Within r²SCAN+rVV10, C2H4 adsorbed on bare MgO(100) (coverage 0.71 per nm², intact) is found to have a deformation energy of the surface of 0.02 eV, a deformation energy of the adsorbate of 0.00 eV, an interaction energy of the deformed adsorbate and surface of -0.34 eV, a nonlocal dispersion term of the adsorption energy of -0.15 eV, a zero-point energy change on adsorption of 0.03 eV and a highest harmonic wavenumber of the adsorbate of 3226 cm-1.
Within HSE06 on r²SCAN geometries, Zn2SnO4 (P4122) with F on 6.25% of the O sites (3.1×10²¹ cm⁻³) (periodic array of neutral dopants, site beside 3 Zn and 1 Sn, at the undoped r2SCAN lattice, site symmetry 1, no spin-orbit coupling) (remark: this method missed its lab check; another form is close in energy, and other methods may prefer it) is found to have an optical effective mass along c (undoped host with as many electrons in rigid bands) of 0.556 m_e and an optical effective mass perpendicular to c (undoped host with as many electrons in rigid bands) of 0.573 m_e.
Within G0W0@ωB97X-D3(BJ)//ωB97X-D3(BJ), gaseous Co(CO)(NO)(PMe3) (name: carbonyl(nitrosyl)(trimethylphosphine)cobalt) (remark: not checked against measurements; spin-contaminated) is found to have a binding energy of occupied level 1 (counted from the highest, with levels of like energy grouped) of 7.1 eV, a binding energy of occupied level 2 (counted from the highest, with levels of like energy grouped) of 7.3 eV, a binding energy of occupied level 3 (counted from the highest, with levels of like energy grouped) of 7.4 eV, a binding energy of occupied level 4 (counted from the highest, with levels of like energy grouped) of 7.7 eV, a binding energy of occupied level 5 (counted from the highest, with levels of like energy grouped) of 7.8 eV and a binding energy of occupied level 6 (counted from the highest, with levels of like energy grouped) of 7.9 eV.
Al on Si's site next to S on O's site in alpha-quartz SiO2 in P3221 (charge 0, spin 1/2, about C1 symmetry, nucleus: S with 1 Si at 2.12 Å and 1 Al at 2.33 Å, part of the defect and with the most spin) was studied in PBEsol on HSE06 geometries, where its quadrupole coupling eQVzz/h of ³³S equals -32.9 MHz and its net spin on the atom (in its Voronoi cell) equals 0.742 electrons.
the gas-phase insertion Nb(CH3)3Cl2 + SiF2 → Nb(SiF2CH3)(CH3)2Cl2 was studied in PW6B95-D3(BJ)//ωB97X-D3(BJ) (remark: the same calculation in ωB97M-V missed its lab check on transition metals' reaction enthalpies), where its reaction enthalpy at 298 K equals -162.2 kJ/mol.
Within r²SCAN+rVV10, polar orthorhombic Hf0.5Zr0.5O2 (S.G. 29, Pca21), 1.56% O site vacancies, uncompensated ((111) film at +2% biaxial strain, one quasi-random Hf16Zr16O63 cell, uniform polarization reversal with the polar and spacer layers swapping roles) (remark: not checked against measurements) is found to have an energy of the reversed state relative to the start, with the dopants left in place of 4.5 meV per formula unit, a spontaneous polarization (half the charge switched along c) of 48.9 μC/cm² and a spontaneous polarization (normal to the film) of 27.9 μC/cm².
the aqueous cleavage of the Zn-O bond of Zn(OH)(H2O)2-OSn(OH)3 (a cluster model of an oxide of In, Ga, Zn or Sn, such as IGZO or ITO) by OH⁻ (3 further explicit waters, etchant at 1 mol/L, hydrolysis) was studied in PBE0-D3(BJ)/SMD//B3LYP-D4 (remark: this method missed its lab check; includes the metal's uptake of water; the metal may hold too few waters; forms with a further bridge, which can be much lower, were left out), where its Gibbs energy of the transition state relative to the separated reactants (Zn-O forms and Zn-O breaks, 25 °C) equals -67.9 kJ/mol and its Gibbs energy of the product complex relative to the separated reactants (25 °C) equals -98.9 kJ/mol.
Within r²SCAN+rVV10, the short-circuited TiN(111)/wz-Al0.67Sc0.33N(0001)/TiN(111) heterostructure with each electrode terminated by its Ti plane (8 cation planes thick, ordered alloy with zigzag chains of the rarer cation, rock-salt TiN strained to fit the film, abrupt single-domain model, with Ta in place of the metal of the electrode's first plane at its top interface, polarized away from the top interface, at the interface that the polarization points toward) (remark: not checked against measurements; the electrode is strained by up to 5.6%; an electrode reconstructed) is found to have a distance from the film's outermost cations to the electrode's first plane of 2.58 Å, a buckling of the electrode's first plane of 0.28 Å, a Bader charge of the nearer half of the electrode of 0.31 e/nm², a mean Bader charge of the film's outermost N of -2.23 e and a greatest height of the film's N beyond its outermost cations of -0.51 Å.
a single O atom inserted into amorphous W50Si20N30 (in one cell, at the highest saddle of the easiest endless path, with nearby atoms W 1.90, W 2.00, W 2.08 Å away, without zero-point energy) was studied in RPBE on rescaled r²SCAN geometries (remark: not checked against measurements; an unconverged hop may be higher; for H in metallic glasses such barriers are mostly above the measured ones; a learned potential made the glass), where its activation energy of permeation (per atom, from triplet O2 gas) equals -0.56 eV and its activation energy of diffusion equals 2.33 eV.
CH3C(O)CHC(CH2)O loss from adsorbed Cu(CH3C(O)CHC(CH2)O) to give Cu* + CH3C(O)CHC(CH2)O* on Al/Cu-terminated η2-CuAl(001) (b < c < a setting) was studied in harmonic transition-state theory on rev-vdW-DF2 (remark: this method missed its lab check on barriers), where its log10 of the forward rate constant in s⁻¹ (200 °C) equals 6.0, its log10 of the forward rate constant in s⁻¹ (300 °C) equals 7.2, its log10 of the forward rate constant in s⁻¹ (400 °C) equals 8.1 and its log10 of the backward rate constant in s⁻¹ (300 °C, per site at unit coverages) equals 6.1.
Within LDA, α-In2Se3-type In2SSe2 QL, atomic order Se-In-S-In-Se (bottom first) (in a form with sixfold metals and the middle anion off-centre, on the polar form's lattice) (remark: not checked against measurements) is found to have an energy relative to the polar form of 36.87 meV per 5-atom cell.
Hf on Al's site next to a vacancy of Al in alpha-Al2O3 in R-3c (charge -1, spin 1/2, about C1 symmetry, nucleus: Al with 6 O at 1.83 to 1.96 Å, 1.87 Å from the atom with the most spin) was studied in HSE06 (remark: the isotropic part lacks core polarization), where its principal ²⁷Al hyperfine value (smallest in size) equals -21.9 MHz, its principal ²⁷Al hyperfine value (middle in size) equals -25.3 MHz and its principal ²⁷Al hyperfine value (largest in size) equals -26.1 MHz.
Within RPBE//rev-vdW-DF2, the reaction MoH2Cp2(g) + 10 O2(g) → Mo(s) + 10 CO2(g) + 6 H2(g) (remark: this method missed its lab check, putting depositions too far uphill) is found to have an electronic reaction energy of -40.15 eV, a reaction free energy with each gas at 1 bar (200 °C) of -43.39 eV, a reaction free energy with each gas at 1 bar (300 °C) of -43.94 eV and a reaction free energy with each gas at 1 bar (400 °C) of -44.52 eV.
Within r²SCAN, Si_P at the P core of the Lomer edge dislocation in GaP in F-43m (Burgers vector 1/2⟨110⟩, line along ⟨110⟩, glide plane (001), core structure: 5/7 ring, one defect per 15.4 Å of line) (remark: the crystal between the cell's cores is strongly sheared) is found to have a distance from Si to its nearest atom (at the core, charge -1) of 2.29 Å, a Löwdin charge of Si (at the core, charge -1) of 0.04 e, a distance of its best site from the core's centre (charge -1) of 1.5 Å and an excess Voronoi volume of its best site in the clean core (charge -1) of 0.9 %.
a layer of adsorbed C5H7O2 on an Ir(100) slab (1.86 nm² cell, acac: acetylacetonate) was studied in r²SCAN+rVV10//rev-vdW-DF2 (remark: not checked against measurements), where its mean formation energy per adsorbate (4.3 per nm², against CH4(g), H2O(g) and H2(g)) equals 5.16 eV.
W_Si in zinc blende SiC (neutral, 2 unpaired electrons) was studied in HSE06 (remark: from a small supercell, whose images affect the defect strongly), where its on-site force constant of W (in any direction) equals 23.1 eV/Å².
An In atom (neighbours O at 2.07, 2.19, 2.22, 2.27 and 2.35 Å; H at 1.83 Å; nearest metal In at 3.12 Å; 1.83 Å from the defect) at interstitial H (charge -1; as H on metal; nearest metals In at 1.8 Å, In at 2.1 Å, In at 2.4 Å, Zn at 3.0 Å and Zn at 3.1 Å) in non-crystalline In-Zn oxide of metal composition In:Zn = 2:1 was studied in LAK on r²SCAN geometries (remark: such values missed their lab check, which had only other elements; a learned potential made the glass; usually not the lowest form at this charge), where its quadrupole coupling C_Q of ¹¹⁵In equals -293 MHz and its field-gradient asymmetry η equals 0.26.
An O atom (neighbours Zn at 1.92 Å (which has 4 O), Zn at 1.96 Å (4 O), In at 2.05 Å (5 O), In at 2.40 Å (6 O)) in non-crystalline In-Zn oxide of metal composition In:Zn = 1:2 (defect-free, quenched sample 7, 1 eV broadening, energy scale calibrated to ZnO's measured peak) was studied in r²SCAN with a full core hole (remark: such values missed their lab check; a learned potential made the glass), where its onset of the O K-edge absorption (where the cross-section reaches 0.25 Mb) equals 531.62 eV, its centroid of the O K-edge absorption (over 528 to 548 eV) equals 538.96 eV, its peak energy of the O K-edge absorption (1st of 3 peaks) equals 534.3 eV, its peak energy of the O K-edge absorption (2nd of 3 peaks) equals 537.3 eV and its peak energy of the O K-edge absorption (3rd of 3 peaks) equals 546.2 eV.
Within r²SCAN, antipolar o-Hf0.5Zr0.5O2 (Pbca) with 12.5% La cation substitution compensated by 3.12% vacancies on the O sublattice (clamped to the polar phase's (111) plane at -2% biaxial strain, in its own lowest orientation, one quasi-random Hf14Zr14La4O62 cell) (remark: not checked against measurements) is found to have a shortest edge of the pseudocubic cell of 5.060 Å, a middle edge of the pseudocubic cell of 5.165 Å and a longest edge of the pseudocubic cell of 5.278 Å.
Within transition-state theory with Eckart tunneling on PBE0-D3(BJ)//ωB97X-D3(BJ), Cu(iPr-amd) + NH2 → Cu(CH3CH(CH2)NC(CH3)NCH(CH3)CH3) + NH3 (gas-phase abstraction) (iPr-amd: N,N'-diisopropylacetamidinate) (remark: not checked against measurements; overstated, as the saddle lies below the reactants; the pair may be trapped as a complex) is found to have a log10 of the rate constant in cm³ molecule⁻¹ s⁻¹ (100 °C, high-pressure limit) of -9.2, a log10 of the rate constant in cm³ molecule⁻¹ s⁻¹ (200 °C, high-pressure limit) of -9.2, a log10 of the rate constant in cm³ molecule⁻¹ s⁻¹ (300 °C, high-pressure limit) of -9.2 and a log10 of the rate constant in cm³ molecule⁻¹ s⁻¹ (400 °C, high-pressure limit) of -9.1.
The recoil ejection of Cu from the surface of copper (111) (clean starting surface, added oxygen coverage 6.1 nm⁻²) (kick along the outward normal to the Cu atom, which has 9 Cu-Cu and 1 Cu-O bonds to the surface and lies 1.13 Å below the highest atom, 0.66 nm² cell at 0 K, one trajectory after a recoil of 7.139 eV) was studied in r²SCAN molecular dynamics, where its magnetic moment within the Cu's atomic spheres (at 12.89 fs) equals 0.00 μB, its magnetic moment within the Cu's atomic spheres (at 23.27 fs) equals 0.00 μB, its magnetic moment within the Cu's atomic spheres (at 36.31 fs) equals 0.00 μB, its magnetic moment within the Cu's atomic spheres (at 47.91 fs) equals 0.00 μB, its magnetic moment within the Cu's atomic spheres (at 63.17 fs) equals 0.00 μB and its magnetic moment within the Cu's atomic spheres (at 80.34 fs) equals 0.00 μB.
Within TASK, near-interfacial C-site Si in the Al2O3/4H-SiC(0001) system (3.2 Å into the 4H-SiC from interface 2, the C face, (000-1), of 4H-SiC against Al2O3, at a site bonded to 4 Si) (remark: one site in one model; the same calculation in HSE06 missed its lab check) is found to have an effective correlation energy U (charge +1) of 0.45 eV, an effective correlation energy U (charge 0) of 2.21 eV and an effective correlation energy U (charge -1) of -0.65 eV.
Within r²SCAN, Al3Sc in Pm-3m (L12 structure, in biaxial tension in (111), equal strains in the plane, free along its normal) (remark: past the first instability in r2SCAN) is found to have a volume change (at 24% biaxial strain) of 38.6 % and a volume change (at 26% biaxial strain) of 41.1 %.
Within r²SCAN-D4//ωB97X-D3(BJ), the gas-phase protolysis SiH(N(CH3)2)(NH2)2 + NH3 → Si(N(CH3)2)(NH2)3 + H2 is found to have a reaction enthalpy at 298 K of -62.5 kJ/mol.
The reaction O-H* + MoCl5 → O-MoCl4* + HCl (first ligand exchange) on hydroxylated HfO2 (monoclinic) (-111), 2.3 terminal + 2.3 bridging OH/nm^2 (1.31 nm² cell) was studied in HSE06-D3(BJ)//r²SCAN+rVV10 (remark: r2SCAN+rVV10 missed its lab check on barriers; a higher saddle may lie on the way; a lower path may exist; other bonds change too), where its activation barrier (from the adsorbed state) equals 1.37 eV.
Within r²SCAN, the (Ca_Y + Si_Y) complex in bixbyite Y2O3 (charge +1, C1 symmetry, local vibrational mode: the 3rd highest of 4, mainly a stretch of O-Si) is found to have a share of the mode's kinetic energy (on an O 1.69 Å from the defect's Si, the higher in share of 2 such) of 0.55, a share of the mode's kinetic energy (on the defect's Si) of 0.35, a share of the mode's kinetic energy (on an O 1.69 Å from the defect's Si, the lower in share of 2 such) of 0.03 and an angle of the motion from a ⟨111⟩ direction (for the defect's Si) of 17 degrees.
Within HSE06 on r²SCAN geometries, an O atom (bonded to 2 In and 1 Zn; 1.77 Å from the defect) at interstitial H (charge +1; as a hydroxyl; nearest metals Zn at 2.3 Å, In at 2.4 Å, In at 2.4 Å, In at 2.6 Å and In at 3.7 Å) in non-crystalline In-Zn oxide of metal composition In:Zn = 5:1 (remark: such values missed their lab check; a learned potential made the glass) is found to have a quadrupole coupling C_Q of ¹⁷O of 4.39 MHz.
the gas-phase protolysis TiCpCl3 + HCl → TiCl4 + CpH was studied in ωB97X-D3(BJ), where its activation entropy at 298 K and 1 bar (from separated reactants, singlet path) equals -155.0 J/(mol K) and its zero-point contribution to the activation enthalpy (from separated reactants, singlet path) equals -8.2 kJ/mol.
Within r²SCAN + Landauer transport, Ti_Co substitutional defect at the Σ9 (221)/[1-10] symmetric tilt GB in fluorite CoSi2 (0.79 solute atoms per nm²) (remark: this method missed its lab check on pure metals' clean boundaries; may not be converged) is found to have a specific resistance added to the clean boundary's of 0.37 fΩ m², a specific resistance of 2.35 fΩ m², a mean electron reflection probability of 65.6 % and a Landauer conductance per area of 0.2791 ×10¹⁵ S/m².
K_i in zircon-type HfSiO4 (in the lowest form on its migration path) was studied in r²SCAN (remark: not checked against measurements), where its lowest principal value of the elastic dipole (positive if it expands the crystal) (charge +1, Fermi level at the valence band top) equals 8.3 eV, its middle principal value of the elastic dipole (positive if it expands the crystal) (charge +1, Fermi level at the valence band top) equals 25.2 eV and its highest principal value of the elastic dipole (positive if it expands the crystal) (charge +1, Fermi level at the valence band top) equals 27.1 eV.
Within r²SCAN, AlSb (space group F-43m) doped with 5.4×10²⁰ cm⁻³ Mg occupying 3.12% of the Al sublattice (periodic array of neutral dopants, at the undoped r2SCAN+rVV10 lattice, no spin-orbit coupling) (remark: the same calculation in HSE06 missed its lab check) is found to have an optical effective mass (undoped host with as many holes in rigid bands) of 0.417 m_e and a unscreened plasma energy (undoped host with as many holes in rigid bands) of 1.33 eV.
Within HSE06 on r²SCAN geometries, an In atom (bonded to 5 O at 2.11 to 2.19 Å) in non-crystalline In-Zn oxide of metal composition In:Zn = 1:3 (defect-free, quenched sample 6) (remark: such values missed their lab check, which had only other elements; a learned potential made the glass) is found to have a quadrupole coupling C_Q of ¹¹⁵In of 240 MHz.